Simulation summary

We ran r²SCAN on Co3 Si1 Ta2 (P63/mmc, no. 194) and found that its unscreened Drude plasma frequency ħω_p is 2.94 eV, its lowest unscreened intraband plasma energy over electric-field directions is 2.85 eV, its lowest plasmon frequency is 21.75 eV, its solar absorptivity of the opaque material is 39 %, its T_lum (film thickness 10 nm) is 20 % and its hyperbolic bandwidth is 0.00 eV.

We ran r²SCAN on Ag6 Au1 Zn1 (Amm2, no. 38) and found that its unscreened Drude plasma frequency ħω_p is 7.87 eV, its lowest unscreened intraband plasma energy over electric-field directions is 7.56 eV, its plasmonic quality factor −ε1/ε2 at 633 nm is 3.6, its solar absorptivity of the opaque material is 13 %, its T_lum (film thickness 10 nm) is 43 % and its hyperbolic bandwidth is 0.00 eV.